First-principles data

1. MnSO4 in Cmcm, #63, at 300 K: r2SCAN+U phonon frequency at which cumulative κ_lat reaches 50% of the total 76 cm^-1, phonon frequency at which cumulative κ_lat reaches 90% of the total 178 cm^-1
2. LiSbO3 in Pnna, holes: r2SCAN + SOC (PF/τ)_max (300 K) 9.3 ×10¹⁰ W/(m K² s), (PF/τ)_max (600 K) 20 ×10¹⁰ W/(m K² s), (PF/τ)_max (900 K) 24 ×10¹⁰ W/(m K² s)
3. Ba4MnRuO8 in Cmmm: r2SCAN+U net spin moment 0.0 μB/atom
4. BaS3 in P-421m: r2SCAN (remark: signs depend on the cell's orientation) SHG coefficient d14 -2.47 pm/V
5. ScGaTeO6 in P-31c, #163, at 300 K: r2SCAN phonon thermal conductivity 11 W m-1 K-1, κ_lat without phonon-isotope scattering 11 W m-1 K-1, lattice thermal conductivity of a polycrystal with 100 nm grains 6.7 W m-1 K-1, phonon thermal diffusivity Dph 4.2 mm²/s, isochoric volumetric heat capacity 2.69 MJ/(m³ K), specific-heat-weighted anharmonic phonon linewidth in percent of frequency 1.2
6. AgMn2InSe4 in I-42m, #121: r2SCAN+rVV10 and HSE06 largest longitudinal piezoelectric stress constant 0.20 C m⁻², maximum longitudinal piezoelectric strain coefficient 5.4 pC/N, maximum shear piezoelectric coefficient d 10.0 pC/N, abs(dh) 0.0 pC/N, max. longitudinal piezo voltage constant g 68.1 mV m/N, highest thickness coupling coefficient k_t² 0.6 %
7. Ag2CdSiS4 in I-42m, #121: r2SCAN peak electromechanical coupling k² of the shear thickness mode 6.4 %, maximum effective transverse piezoelectric stress constant of a clamped thin film 0.40 C m⁻², largest energy harvesting figure of merit e31,f²/ε 2.0 GPa
8. Ag2SiS3 in Cmc21, #36, n-type carriers: r2SCAN + SOC S at carrier concentration 1e+18 cm⁻³ and T = 600 K -411 uV/K, S at carrier concentration 1e+19 cm⁻³ and T = 600 K -221 uV/K, S at carrier concentration 1e+20 cm⁻³ and T = 600 K -76 uV/K
9. Sc2Te5O13 in P-1, #2, at 300 K: r2SCAN+rVV10 median mean free path Λ of thermal energy carriers 32 nm, v_median of heat-carrying phonons 2.4 km/s, median relaxation time of heat-carrying phonons 11 ps
10. marcasite-type OsSb2, at 600 K: r2SCAN wavenumber below which modes carry 50% of the heat in a polycrystal with 100 nm grains 95 cm^-1, wavenumber below which modes carry 90% of the heat in a polycrystal with 100 nm grains 165 cm^-1
11. CaZnPF in P4/nmm, #129, at 600 K: r2SCAN median mean free path Λ of thermal energy carriers 8.5 nm, v_median of heat-carrying phonons 2.6 km/s, median relaxation time of heat-carrying phonons 3.4 ps
12. MgInMoF6 in P-31c, #163: r2SCAN+U and HSE06 highest polar longitudinal optical phonon frequency 539 cm^-1